Computed values

Q: What does PBE0-D3(BJ) give for gaseous CH3C(CH3)O?
A: The dipole moment is 3.07 D, the HOMO energy is -7.24 eV, the computed HOMO-LUMO gap is 6.80 eV, the zero-point energy is 219.5 kJ/mol and the standard entropy at 298 K is 295 J/(mol K).